[rVV10] GdAl₂ (Fd3̄m): cell volume per atom = 20.6 Å^3/atom